Computed values

Q: What does r2SCAN on HSE06 geometries give for Ca<sub>Al</sub>-H<sub>i</sub> in alpha-aluminum oxide (charge +2, spin 1, about C1 symmetry, nucleus: Al with 6 O at 1.80 to 2.19 Å, 2.19 Å from the atom with the most spin)?
A: The quadrupole coupling eQVzz/h of ²⁷Al is -6.55 MHz and the net spin on the atom (in its Voronoi cell) is -0.005 electrons.

Q: What does DD-PBE0 on HSE06 geometries give for Si<sub>Al</sub>-N<sub>i</sub> in wurtzite aluminum nitride in P6<sub>3</sub>mc, No. 186 (charge -1, spin 1/2, about C1 symmetry, nucleus: Al with 4 N at 1.89 to 1.91 Å, 2.69 Å from the atom with the most spin) (remark: this charge is never the stable one)?
A: The quadrupole coupling eQVzz/h of ²⁷Al is -1.46 MHz and the net spin on the atom (in its Voronoi cell) is 0.094 electrons.